Computed values

DFT (r2SCAN) gives an In atom (bonded to 5 O; 2.69 Å from the defect) at interstitial H (charge +1; as a hydroxyl; nearest metals In at 2.6 Å, In at 2.7 Å, In at 2.8 Å, In at 2.9 Å and In at 3.1 Å) in a-In₂O₃ (remark: such values missed their lab check, which had only other elements; a learned potential made the glass; the sign means little, as η is near 1) a C_Q(¹¹⁵In) of 179 MHz and an asymmetry parameter of the nuclear quadrupole interaction of 0.95.

HSE06 on r²SCAN geometries gives an In atom (bonded to 6 O; 3.75 Å from the defect) at interstitial H (charge -1; as H on metal; nearest metals In at 1.8 Å, In at 2.0 Å, In at 2.9 Å, In at 2.9 Å and In at 3.0 Å) in amorphous In-Zn oxide (In:Zn = 1:1) (remark: such values missed their lab check, which had only other elements; a learned potential made the glass; usually not the lowest form at this charge) a C_Q(¹¹⁵In) of -140 MHz.

DFT (r2SCAN) predicts that an In atom (bonded to 6 O; to 5 O without the defect; 3.17 Å from the defect) at interstitial H (charge -1; as a hydroxyl; nearest metals In at 2.7 Å, In at 2.8 Å, In at 2.9 Å, Ga at 2.9 Å and Ga at 2.9 Å) in amorphous oxide with a metal composition of In:Ga:Zn = 2:1:1 (remark: such values missed their lab check, which had only other elements; a learned potential made the glass; metals trap two of the electrons, and in HSE06 such forms are almost never as stable as charge +1; includes a lasting rearrangement of the glass) has a C_Q(¹¹⁵In) of -91 MHz and an asymmetry parameter of the nuclear quadrupole interaction of 0.76.

r²SCAN with semicore states predicts that an In atom (bonded to 5 O at 2.08 to 2.20 Å) in amorphous oxide with a metal composition of In:Ga:Zn = 1:2:1 (non-defective cell, melt-quench realization 3) (remark: such values missed their lab check, which had only other elements; a learned potential made the glass; the sign means little, as η is near 1) has a C_Q(¹¹⁵In) of 199 MHz.

LAK on r²SCAN geometries gives an In atom (bonded to 6 O; 2.48 Å from the defect) at interstitial H (charge +1; as a hydroxyl; nearest metals Ga at 2.4 Å, In at 2.5 Å, In at 2.7 Å, In at 2.9 Å and In at 3.0 Å) in a-InGaZnO₄ (remark: such values missed their lab check, which had only other elements; a learned potential made the glass) a C_Q(¹¹⁵In) of 173 MHz.

HSE06 on r²SCAN geometries predicts that an In atom (bonded to 5 O; 3.90 Å from the defect) at an O vacancy (charge +2; the missing O was bonded to 3 In; nearest metals In at 2.2 Å, In at 2.3 Å, In at 2.3 Å, In at 3.6 Å and In at 3.6 Å) in amorphous In-Ga-O with In:Ga = 3:1 (remark: such values missed their lab check, which had only other elements; a learned potential made the glass; the sign means little, as η is near 1) has a C_Q(¹¹⁵In) of -175 MHz.

DFT (r2SCAN) gives an In atom (bonded to 5 O; 3.16 Å from the defect) at an O vacancy (charge 0; the missing O was bonded to 2 In and 2 Zn; nearest metals Zn at 1.7 Å, In at 2.0 Å, In at 2.1 Å, Zn at 2.4 Å and In at 3.2 Å) in amorphous oxide with a metal composition of In:Ga:Zn = 1:1:2 (remark: such values missed their lab check, which had only other elements; a learned potential made the glass) a C_Q(¹¹⁵In) of -116 MHz and an asymmetry parameter of the nuclear quadrupole interaction of 0.50.

LAK on r²SCAN geometries gives an In atom (bonded to 6 O; 3.53 Å from the defect) at an O vacancy holding one H (charge -1; as H on metal; the missing O was bonded to 2 In and 1 Ga; nearest metals Ga at 1.9 Å, In at 2.2 Å, In at 2.5 Å, In at 3.5 Å and In at 3.7 Å) in amorphous In-Ga-Zn oxide (In:Ga:Zn = 3:1:1) (remark: such values missed their lab check, which had only other elements; a learned potential made the glass; it may ionize in a larger cell; metals trap two of the electrons, and in HSE06 such forms are almost never as stable as charge +1) a C_Q(¹¹⁵In) of 165 MHz.

LAK on r²SCAN geometries predicts that an In atom (bonded to 5 O; 2.67 Å from the defect) at interstitial H (charge -1; as a hydroxyl; nearest metals In at 2.6 Å, In at 2.7 Å, In at 2.7 Å, Zn at 2.8 Å and Ga at 2.9 Å) in amorphous oxide with a metal composition of In:Ga:Zn = 5:1:6 (remark: such values missed their lab check, which had only other elements; a learned potential made the glass; metals trap two of the electrons, and in HSE06 such forms are almost never as stable as charge +1; includes a lasting rearrangement of the glass) has a C_Q(¹¹⁵In) of -190 MHz.

DFT (r2SCAN) predicts that an In atom (bonded to 7 O; 3.54 Å from the defect) at interstitial H (charge -1; as H on metal; nearest metals Ga at 1.7 Å, In at 1.9 Å, In at 3.0 Å, Ga at 3.0 Å and In at 3.2 Å) in amorphous oxide with a metal composition of In:Ga:Zn = 2:1:2 (remark: such values missed their lab check, which had only other elements; a learned potential made the glass; usually not the lowest form at this charge) has a C_Q(¹¹⁵In) of -140 MHz and an asymmetry parameter of the nuclear quadrupole interaction of 0.81.

LAK on r²SCAN geometries gives an In atom (bonded to 4 O at 2.00 to 2.14 Å) in amorphous In-Ga-O with In:Ga = 1:1 (non-defective cell, melt-quench realization 4) (remark: such values missed their lab check, which had only other elements; a learned potential made the glass; the sign means little, as η is near 1) a C_Q(¹¹⁵In) of 316 MHz.

r²SCAN with semicore states predicts that an In atom (bonded to 4 O at 2.04 to 2.14 Å) in amorphous oxide with a metal composition of In:Ga:Zn = 3:1:2 (non-defective cell, melt-quench realization 5) (remark: such values missed their lab check, which had only other elements; a learned potential made the glass; the sign means little, as η is near 1) has a C_Q(¹¹⁵In) of -325 MHz.

HSE06 on r²SCAN geometries predicts that an In atom (bonded to 5 O; 3.61 Å from the defect) at an O vacancy holding one H (charge +1; as H on metal; the missing O was bonded to 3 In; nearest metals In at 2.0 Å, In at 2.3 Å, In at 2.4 Å, In at 3.1 Å and In at 3.6 Å) in amorphous oxide with a metal composition of In:Ga:Zn = 10:1:1 (remark: such values missed their lab check, which had only other elements; a learned potential made the glass) has a C_Q(¹¹⁵In) of -137 MHz.

DFT (r2SCAN) gives an In atom (neighbours O at 2.07, 2.11, 2.13, 2.19 and 2.27 Å; nearest metal In at 3.13 Å; 3.12 Å from the defect) at interstitial H (charge +1; as a hydroxyl; nearest metals In at 2.7 Å, In at 2.8 Å, In at 2.9 Å, In at 3.0 Å and In at 3.1 Å) in amorphous In-Ga-Zn oxide (In:Ga:Zn = 4:1:1) (remark: such values missed their lab check, which had only other elements; a learned potential made the glass; includes a lasting rearrangement of the glass) a C_Q(¹¹⁵In) of 293 MHz and an asymmetry parameter of the nuclear quadrupole interaction of 0.65.

LAK on r²SCAN geometries gives an In atom (bonded to 6 O; 3.74 Å from the defect) at interstitial H (charge -1; as H on metal; nearest metals In at 1.9 Å, In at 2.1 Å, In at 3.6 Å, In at 3.7 Å and In at 3.8 Å) in amorphous In-Zn-O with In:Zn = 2:1 (remark: such values missed their lab check, which had only other elements; a learned potential made the glass; usually not the lowest form at this charge; the sign means little, as η is near 1) a C_Q(¹¹⁵In) of 215 MHz.

LAK on r²SCAN geometries gives an In atom (bonded to 5 O; 3.78 Å from the defect) at an O vacancy (charge +2; the missing O was bonded to 1 Ga and 2 Zn; nearest metals Zn at 2.0 Å, Ga at 2.1 Å, Zn at 2.3 Å, In at 3.5 Å and Ga at 3.6 Å) in amorphous oxide with a metal composition of In:Ga:Zn = 4:2:3 (remark: such values missed their lab check, which had only other elements; a learned potential made the glass; the sign means little, as η is near 1) a C_Q(¹¹⁵In) of -245 MHz.

LAK on r²SCAN geometries predicts that an In atom (bonded to 6 O at 2.12 to 2.48 Å) in amorphous In-Zn oxide (In:Zn = 5:1) (defect-free, quenched sample 1) (remark: such values missed their lab check, which had only other elements; a learned potential made the glass) has a C_Q(¹¹⁵In) of 224 MHz.

LAK on r²SCAN geometries gives an In atom (bonded to 5 O; 2.57 Å from the defect) at interstitial H (charge -1; as a hydroxyl; nearest metals Zn at 2.4 Å, Zn at 2.4 Å, In at 2.5 Å, In at 2.6 Å and Zn at 3.4 Å) in amorphous In-Zn oxide (In:Zn = 1:3) (remark: such values missed their lab check, which had only other elements; a learned potential made the glass; it may ionize in a larger cell; metals trap two of the electrons, and in HSE06 such forms are almost never as stable as charge +1) a C_Q(¹¹⁵In) of 272 MHz.

LAK on r²SCAN geometries gives an In atom (bonded to 5 O; to 6 O without the defect; 2.42 Å from the defect) at an O vacancy (charge 0; the missing O was bonded to 2 In and 2 Zn; nearest metals Zn at 1.7 Å, Zn at 1.8 Å, In at 2.4 Å, In at 2.7 Å and Zn at 2.7 Å) in amorphous oxide with a metal composition of In:Ga:Zn = 5:1:3 (remark: such values missed their lab check, which had only other elements; a learned potential made the glass) a C_Q(¹¹⁵In) of 232 MHz.

DFT (r2SCAN) predicts that an In atom (bonded to 6 O at 2.07 to 2.48 Å) in amorphous oxide with a metal composition of In:Ga:Zn = 2:2:1 (non-defective cell, melt-quench realization 3) (remark: such values missed their lab check, which had only other elements; a learned potential made the glass) has a C_Q(¹¹⁵In) of -277 MHz and an asymmetry parameter of the nuclear quadrupole interaction of 0.73.

DFT (r2SCAN) predicts that an In atom (with a share of the trapped electrons; neighbours O at 2.17, 2.19, 2.22 and 2.29 Å; nearest metal In at 2.97 Å; 3.59 Å from the defect) at interstitial H (charge -1; as a hydroxyl; nearest metals In at 2.4 Å, In at 2.6 Å, In at 2.7 Å, In at 2.8 Å and Ga at 3.1 Å) in amorphous In-Ga oxide (In:Ga = 2:1) (remark: such values missed their lab check, which had only other elements; a learned potential made the glass; metals trap two of the electrons, and in HSE06 such forms are almost never as stable as charge +1; the sign means little, as η is near 1) has a C_Q(¹¹⁵In) of 101 MHz and an asymmetry parameter of the nuclear quadrupole interaction of 0.93.

LAK on r²SCAN geometries predicts that an In atom (bonded to 6 O; to 5 O without the defect; 2.90 Å from the defect) at interstitial H (charge +1; as a hydroxyl; nearest metals Zn at 2.4 Å, In at 2.8 Å, Zn at 2.8 Å, Zn at 2.8 Å and In at 2.9 Å) in amorphous In-Zn-O with In:Zn = 1:5 (remark: such values missed their lab check, which had only other elements; a learned potential made the glass; includes a lasting rearrangement of the glass) has a C_Q(¹¹⁵In) of -264 MHz.

HSE06 on r²SCAN geometries gives an In atom (with a share of the trapped electrons; neighbours O at 2.12, 2.23, 2.29 and 2.51 Å; H at 2.33 Å; nearest metal In at 2.98 Å; 2.1 Å from the defect) at an O vacancy holding one H (charge -1; as H on metal; the missing O was bonded to 2 In and 1 Zn; nearest metals Zn at 1.8 Å, In at 2.1 Å, In at 2.3 Å, In at 3.3 Å and In at 3.4 Å) in amorphous oxide with a metal composition of In:Ga:Zn = 2:1:3 (remark: such values missed their lab check, which had only other elements; a learned potential made the glass; metals trap two of the electrons, and in HSE06 such forms are almost never as stable as charge +1; includes a lasting rearrangement of the glass; the sign means little, as η is near 1) a C_Q(¹¹⁵In) of 243 MHz and an asymmetry parameter of the nuclear quadrupole interaction of 0.99.